DFT results

a free-standing (100) film of 6 cation layers cut from monoclinic (P21/c) HfO2, with 1 HCl taken up on each face per 27 Å² cell | HSE06 on r²SCAN+rVV10 geometries (remark: not checked against measurements) | surface energy σ (mean of both faces, relative to the crystal and free HCl at 0 K): 0.71 J m⁻² | relative energy (references: bulk monoclinic P21/c and free HCl, 0 K): 202.0 meV per cation | average adsorption energy E_ads per HCl molecule, referenced to the clean slab (negative if favourable): -1.881 eV
Pt(MeCp)Me3 adsorbed on bare Ir(111), molecular adsorbate, areal density 0.98 nm⁻² | r²SCAN+rVV10 | distortion energy of the surface on adsorption: 0.16 eV | deformation energy of the adsorbate: 2.57 eV | adsorbate-surface interaction energy E_int at the adsorbed geometry: -4.15 eV | E_ads,nl (nonlocal dispersion part of the adsorption energy): -0.87 eV
amorphous InGaZnO4 (cooled at 270 K/ps), Ga atom (bonded to 4 O; 3.15 Å from the defect) at interstitial H (charge -1; as a hydroxyl; nearest metals Zn at 2.4 Å, Zn at 2.5 Å, In at 2.7 Å, In at 2.8 Å and Ga at 3.2 Å) | HSE06 on r²SCAN geometries (remark: such values missed their lab check; a learned potential made the glass; metals trap two of the electrons, and in HSE06 such forms are almost never as stable as charge +1) | ⁷¹Ga quadrupole coupling C_Q (eQV_zz/h): 16.3 MHz
CH2CHI on Pt(111) | rev-vdW-DF2 | ΔE_ZPE upon adsorption: 0.03 eV | adsorbate net charge from Bader charge analysis: 0.24 e | work function change upon adsorption at one adsorbate per 1.29 nm²: -0.91 eV | highest unscaled harmonic adsorbate frequency ω_max: 3016 cm⁻¹
a-Si3N4 with 4.3 NH2/nm² and 4.3 NH/nm², RuO4 adsorbed on a full inhibitor layer of pivalic acid (bound by tBuCOOH + NH2* → C5H9O2* + NH3; 3.4 per nm²), less one molecule per cell,, supercell area of 1.16 nm² | r²SCAN+rVV10 (remark: one patch of a glass that a learned potential made; the slab has a lower form) | nearest-neighbor distance from the molecule's Ru to inhibitor O: 3.01 Å | h(Ru) of the precursor above the uppermost heavy atom of the unperturbed layer: -1.7 Å | Bader charge of the adsorbate: -0.18 e
isolated system of one neutral neon atom and one neutral rubidium atom, lowest electronic state found, relative to the separated-atom limit | scalar-relativistic Hartree-Fock (remark: not checked against measurements) | pair potential V(r) at r = 1.1 Å: 47.58 eV | pair potential V(r) at r = 1.2 Å: 33.97 eV | pair potential V(r) at r = 1.3 Å: 24.47 eV | pair potential V(r) at r = 1.4 Å: 17.53 eV | pair potential V(r) at r = 1.5 Å: 12.43 eV | pair potential V(r) at r = 1.6 Å: 8.720 eV
gaseous α-terpinene, name: 1-isopropyl-4-methyl-1,3-cyclohexadiene | ωB97X-D3(BJ) | Hirshfeld charge on each CH2 group: 0.02 e
TaN (tantalum nitride) (space group P-6m2), free-standing 0.72 nm thick (0001) film, 5 atomic layers, Ta-terminated on both sides, ordered O adlayer of 6.7 atoms/nm² on the top surface, T = 300 K, transport along [11-20] | RPBE on rescaled r²SCAN geometries (remark: not checked against measurements; a slightly lower magnetic state may exist) | width-normalized ballistic conductance at ΔE_F = -0.2 eV: 8.28 G₀/nm | width-normalized ballistic conductance at ΔE_F = -0.1 eV: 8.35 G₀/nm | width-normalized ballistic conductance at ΔE_F = +0.1 eV: 6.46 G₀/nm | width-normalized ballistic conductance at ΔE_F = +0.2 eV: 5.31 G₀/nm
the aqueous reaction HF + Hf(NH2)3(NHHf(NH2)3) → HfF(NH2)3 + Hf(NH2)4, undissociated molecules at 1 mol/L in pure water, no explicit solvent | LC-ωPBE-D3(BJ)/SMD//B3LYP-D4 (remark: checked against only a few measurements; the continuum hydrates HF too weakly) | ΔG at 25 °C: -120.9 kJ mol⁻¹
AlN (aluminum nitride), C interstitial (C_i), total magnetization (μB): 1 for q = +1, 2 for q = 0 | DD-r²SCAN (remark: the spin is unsure; such barriers missed their lab check, and real ones can be far lower) | Marcus barrier for electron capture in charge state +1: 1.19 eV | Marcus barrier height for hole trapping at the defect with charge 0: 1.01 eV
amorphous Ta2O5 with 4.7×10¹⁴ OH/cm², reaction O-H* + RuCp2 → O-Ru(C5H5)* + CpH (RuCp2 = bis(cyclopentadienyl)ruthenium), 1.27 nm² surface unit cell, gas-phase pressure of 10 Pa | transition-state theory on HSE06-D3(BJ)//r²SCAN+rVV10 (remark: r2SCAN+rVV10 missed its lab check on sticking probabilities; one patch of a glass that a learned potential made; the slab has a lower form) | activation energy for reaction out of the adsorbed state from the Arrhenius equation at 250 °C: 1.53 eV | log10(k/s⁻¹) from the adsorbed state at 250 °C: -2.7 | log10 of the reverse rate constant in s⁻¹ at 250 °C: 9.8 | log10 of the reaction probability at 250 °C: -11.0
freestanding rutile-type TiO2 (P42/mnm) nanosheet with (100) faces and a thickness of 10 cation layers, no adsorbates | one-shot HSE06 on r²SCAN+rVV10 orbitals and geometries (remark: not checked against measurements; one-shot gaps come out too wide in this compound; the k-mesh can miss a band edge) | E_vac − E_CBM(bulk) at the surface with the higher vacuum level: 4.62 eV | electron affinity from the bulk CBM at the surface with the lower vacuum level: 4.59 eV
ordered In0.125Al0.875N (space group Cm), B interstitial (B_i), alloy with an ordered atomic arrangement | r²SCAN with HSE06 band edges (remark: a lower state may be missing; an unsure finite-size correction; the host's gap may be too narrow) | ε(3+/2+) − E_v: 2.30 eV | E_c − ε(3+/2+): 2.23 eV
gaseous Cu(acac)(N2), name: (acetylacetonato)(dinitrogen)copper | ωB97M-V//ωB97X-D3(BJ) (remark: not checked against measurements) | VIE: 8.15 eV | AIE: 7.75 eV
Sn(NMe2)4 adsorbed on Si(100)-(2×1), with one H on each dimer atom, coverage 0.85 per nm², intact | RPBE-D3//r²SCAN+rVV10 (remark: not checked against measurements; at best metastable, as a reacted form is lower in r2SCAN+rVV10) | adsorption energy E_ads (negative = exothermic): -0.57 eV
gas-phase reaction TaMe4 → TaMe3 + Me | ωB97M-V//PBE0-D3(BJ) (remark: spin-contaminated; a ground state's spin is unsure) | bond dissociation enthalpy at 298 K: 300.7 kJ mol⁻¹ | ΔG_rxn at 298 K and 1 bar: 255 kJ mol⁻¹ | ΔG_rxn at 500 K and 1 bar: 223 kJ mol⁻¹ | ΔG_rxn at 700 K and 1 bar: 191 kJ mol⁻¹
pseudomorphic Pd overlayer on Rh(100), 3 ML | r²SCAN+rVV10 | work function: 5.22 eV | nearest-neighbour distance between first-layer atoms and substrate Rh atoms: 2.73 Å | net atomic charge from Bader analysis, per first-layer atom: -0.03 e | absolute Hirshfeld spin moment per atom of the top layer: 0.00 μB | surface-layer d-band centre with respect to the Fermi level: -1.79 eV
Pt/InP(110) (single adatom, bare surface) | r²SCAN+rVV10 (remark: this method missed its lab check on metal adatoms; the adatom is metastable, as it's lower once it enters or rearranges the surface) | atomic adsorption energy with respect to the isolated atom (negative means binding): -5.062 eV
CoSi (cobalt monosilicide) (space group P213), Ag on the Si site (Ag_Si) | PBEsol + defect scattering theory (remark: not checked against measurements; only the initial slope, as a whole at.% may add far less; may not be converged with the cell's size; it's magnetic in only some functionals) | dρ_0/dc (c → 0): 559 μΩ cm per at.%
Cl-precovered Mo(110) (5.3 Cl per nm²) with adsorbed H2, A = 1.12 nm² | r²SCAN+rVV10//rev-vdW-DF2 (remark: the same calculation in rev-vdW-DF2 missed its lab check on clean surfaces) | E_ads (negative if bound): -0.24 eV
an isolated pair of neutral He and La atoms, lowest electronic state found, relative to the separate atoms | scalar-relativistic ωB97M-V (remark: not checked against measurements) | pair potential V(r) at r = 0.1 Å: 7565.0 eV | pair potential V(r) at r = 0.125 Å: 5244.5 eV | pair potential V(r) at r = 0.15 Å: 3844.6 eV | pair potential V(r) at r = 0.2 Å: 2281.3 eV | pair potential V(r) at r = 0.25 Å: 1447.0 eV | pair potential V(r) at r = 0.3 Å: 962.3 eV
gas-phase reaction SeH2 → SeH + H | ωB97M(2)//PBE0-D3(BJ) | bond dissociation enthalpy at 298 K: 328.3 kJ mol⁻¹
amorphous In-Zn oxide (In:Zn = 5:1), In atom (with a share of the trapped electrons; neighbours O at 2.10, 2.19, 2.32, 2.34 and 2.47 Å; nearest metal In at 2.84 Å; 2.22 Å from the defect) at an O vacancy (charge 0; the missing O was bonded to 4 In; nearest metals In at 2.1 Å, In at 2.2 Å, In at 2.6 Å, In at 2.7 Å and Zn at 3.3 Å) | r2SCAN meta-GGA (remark: a learned potential made the glass; the structure isn't a minimum in HSE06) | n_s(defect) − n_s(no defect) within the same atom's sphere: 0.09
the reaction WOF4* + Si* → WOF3* + SiF* on Si-terminated tetragonal WSi2(112) | optB88-vdW//rev-vdW-DF2 (remark: the same calculation in rev-vdW-DF2 missed its lab check) | E_act vs. separately adsorbed reactants: 0.36 eV